With DFT (PBE), we obtain for HfSi5Ge6 (space group Cm) a formation energy of 0.16 eV atom⁻¹.
Calculations on ordered Ge0.5Si2.5N4 (space group Pm) with PBE+D3(BJ) (remark: doubtful: it includes the strain energy of another functional's geometry) yield a formation energy of -1.03 eV atom⁻¹.
Calculations on AsSb3Se3Te3 (space group R3m) with PBE+D3(BJ) yield a formation energy of -0.14 eV atom⁻¹.
Calculations on AgAl (space group R-3m) (starting from the CuPt-type structure) with DFT (r2SCAN) yield a formation energy of -0.02 eV atom⁻¹.
Calculations on Bi2FeAlO6 (space group P4/mmm) with DFT (r2SCAN) (remark: doubtful: it includes the strain energy of another functional's geometry) yield a formation energy of -1.73 eV atom⁻¹.
With SevenNet-0 (machine-learned potential), we obtain for LuScSi2O7 (space group C2) a formation energy of -3.26 eV atom⁻¹.
Calculations on monoclinic AlGaO3 (space group C2/m) with DFT (LDA) (remark: doubtful: it includes the strain energy of another functional's geometry) yield a formation energy of -2.71 eV atom⁻¹.
With DFT (r2SCAN), we obtain for Hg6S5Se (space group P3m1) (remark: doubtful: it includes the strain energy of another functional's geometry) a formation energy of -0.19 eV atom⁻¹.